First-principles data

| compound | symmetry | case | functional | remark | result |
|---|---|---|---|---|---|
| CaMgZn₄As₄ | P2/m | +0.75% shear strain between [100] and [010] | DFT (PBEsol) | without LO-TO splitting | highest zone-center phonon 232 cm⁻¹ |
| ScAl₅N₆ | R3 | +1% biaxial strain in the (11-20) plane | DFT-LDA | doubtful | hole mass (harmonic mean over directions) 2.086 m_e |
| Sn3Si7 | R3m | -3% biaxial strain in the (0001) plane | DFT (r2SCAN) | doubtful | density of states within about 0.2 eV of the Fermi level 0.087 states/eV per atom |
| Mg₄CdCuO₆ | P2/m | - | mBJ | - | largest spin moment on one atom 0.754 μB |
| InAlN₂ | P3m1 | +1.5% biaxial strain in the (0001) plane, other dimensions held | r²SCAN+D3(BJ) | - | hole mass (harmonic mean over directions) 0.481 m_e; energy relative to the unstrained cell 6.851 meV/atom; mean in-plane stress, positive in tension 5.544 GPa |
| Pb₅STe₄ | I4/mmm | -1% biaxial strain in the (001) plane | AM05 | - | hole mass (harmonic mean over directions) 0.121 m_e; energy relative to the unstrained cell 2.576 meV/atom; mean in-plane stress, positive in tension -1.293 GPa |
| Pb3SnTi2O9 | Cm | - | DFT (r2SCAN) | - | hole mass (harmonic mean over directions) 0.652 m_e |
| BaHfAu₄Al₄ | P4mm | - | PET-OMat-S (machine-learned potential) | - | bulk modulus 81 GPa |
| SnSiO₄ | Cmmm | +2% biaxial strain in the (001) plane | CHGNet 0.3.0 (machine-learned potential) | - | lowest optical phonon at the zone centre (negative if imaginary) 134.4 cm⁻¹ |
| Mg₂Zn₂S₃Se | P3m1 | - | PET-OMat-S (machine-learned potential) | - | volume 22.5 Å³ per atom |
| HfVSi₂ | Cmmm | - | DFT (r2SCAN) | doubtful: it includes the strain energy of another functional's geometry | formation energy -0.30 eV per atom |
| PbFe2TiO6 | R3 | +1% biaxial strain in the (0001) plane, other dimensions held | DFT (PBEsol) | - | mean distance to the nearest neighbour 1.998 Å; shortest distance from Fe to its first shell of neighbours 1.931 Å; longest distance from Fe to its first shell of neighbours 2.158 Å |